Calculated properties

HfTaNi4Si4 (space group Cmmm), at 10 GPa | PBEsol | lowest optical phonon at the zone centre (negative if imaginary) 100.0 cm⁻¹